Computed values

crystal  symmetry  functional  theoretical bandgap [eV]
LaFeGe₃  I4mm, No. 107  HSE06  0.00